B-Ta2O5, Fe_i; r²SCAN with HSE06 band edges (remark: further charges may be stable); (4+/3+) charge transition level above the VBM: 1.14 eV; (4+/3+) charge transition level below the CBM: 3.55 eV; (3+/2+) charge transition level above the VBM: 2.85 eV; (3+/2+) charge transition level below the CBM: 1.85 eV; (2+/+) charge transition level above the VBM: 3.66 eV; (2+/+) charge transition level below the CBM: 1.03 eV
FeNiRhIr (Pmm2); r²SCAN with spin–orbit coupling; magnetocrystalline anisotropy K: 1.02 MJ/m³; MAE: 0.16 meV per magnetic atom